Computed values

crystal	system	method	remark	result
gaseous nacnac	name: the neutral radical of the N,N'-dimethyl-2,4-pentanediiminato ligand	ωB97X-D3(BJ)	-	minimum Hirshfeld charge on a single CH3 group 0.05 e; maximum Hirshfeld partial charge among the CH3 groups 0.08 e; Hirshfeld atomic charge of each N -0.18 e; minimum Hirshfeld atomic charge among C atoms with no attached H 0.05 e; highest Hirshfeld charge among C atoms not bonded to H 0.06 e; net charge on the CH group from Hirshfeld population analysis 0.03 e
gaseous tBu-amd	name: the neutral radical of the N,N'-di-tert-butylacetamidinato ligand	ωB97X-D3(BJ)	-	minimum Hirshfeld charge on a single CH3 group 0.00 e; maximum Hirshfeld partial charge among the CH3 groups 0.04 e; minimum Hirshfeld atomic charge among C atoms with no attached H 0.03 e; highest Hirshfeld charge among C atoms not bonded to H 0.10 e; minimum Hirshfeld charge on a single N atom -0.14 e; most positive N net atomic charge by Hirshfeld partitioning -0.12 e
gaseous dmamp	name: 1-dimethylamino-2-methyl-2-propoxyl radical	ωB97X-D3(BJ)	-	minimum Hirshfeld charge on a single CH3 group 0.02 e; maximum Hirshfeld partial charge among the CH3 groups 0.08 e; Hirshfeld charge on N -0.13 e; net charge on the CH2 group from Hirshfeld population analysis 0.10 e; Hirshfeld charge of the C atom with no attached H 0.04 e; Hirshfeld charge on O -0.19 e
gaseous Hacnac⁻	doublet, anion of: 4-methylamino-3-penten-2-one	ωB97X-D3(BJ)	more diffuse functions might bind the anion more; the ion is at best metastable	minimum Hirshfeld charge on a single CH3 group -0.09 e; maximum Hirshfeld partial charge among the CH3 groups -0.01 e; minimum Hirshfeld atomic charge among C atoms with no attached H -0.08 e; highest Hirshfeld charge among C atoms not bonded to H -0.03 e; net charge on the NH group from Hirshfeld population analysis -0.12 e; net charge on the CH group from Hirshfeld population analysis -0.18 e
gaseous NiPr2	name: diisopropylaminyl radical	ωB97X-D3(BJ)	-	minimum Hirshfeld charge on a single CH3 group 0.01 e; maximum Hirshfeld partial charge among the CH3 groups 0.02 e; Hirshfeld charge on each CH group 0.03 e; Hirshfeld charge on N -0.14 e; lowest Hirshfeld spin population among the CH3 groups 0.02; highest spin population of a single CH3 unit from Hirshfeld analysis 0.06
gaseous OMCTS	name: octamethylcyclotetrasiloxane	ωB97X-D3(BJ)	-	minimum Hirshfeld charge on a single CH3 group -0.08 e; maximum Hirshfeld partial charge among the CH3 groups -0.07 e; Hirshfeld atomic charge of each Si 0.50 e; Hirshfeld atomic charge of each O -0.35 e
gaseous Hdmamp	name: 1-dimethylamino-2-methyl-2-propanol	ωB97X-D3(BJ)	-	minimum Hirshfeld charge on a single CH3 group 0.00 e; maximum Hirshfeld partial charge among the CH3 groups 0.06 e; Hirshfeld charge on N -0.15 e; net charge on the CH2 group from Hirshfeld population analysis 0.06 e; Hirshfeld charge of the C atom with no attached H 0.05 e; net charge on the OH group from Hirshfeld population analysis -0.11 e
gaseous HNsBu2⁺	doublet, cation of: di-sec-butylamine	ωB97X-D3(BJ)	-	minimum Hirshfeld charge on a single CH3 group 0.06 e; maximum Hirshfeld partial charge among the CH3 groups 0.12 e; Hirshfeld charge on each CH2 group 0.07 e; Hirshfeld charge on each CH group 0.11 e; net charge on the NH group from Hirshfeld population analysis 0.28 e; lowest Hirshfeld spin population among the CH3 groups 0.01
gaseous dmap⁻	singlet, anion of: 1-dimethylamino-2-propoxyl radical	ωB97X-D3(BJ)	-	minimum Hirshfeld charge on a single CH3 group -0.13 e; maximum Hirshfeld partial charge among the CH3 groups -0.01 e; net charge on the CH group from Hirshfeld population analysis -0.08 e; Hirshfeld charge on O -0.53 e; net charge on the CH2 group from Hirshfeld population analysis -0.03 e; Hirshfeld charge on N -0.19 e
gaseous NiPr2⁻	singlet, anion of: diisopropylaminyl radical	ωB97X-D3(BJ)	-	minimum Hirshfeld charge on a single CH3 group -0.11 e; maximum Hirshfeld partial charge among the CH3 groups -0.10 e; Hirshfeld charge on each CH group -0.07 e; Hirshfeld charge on N -0.43 e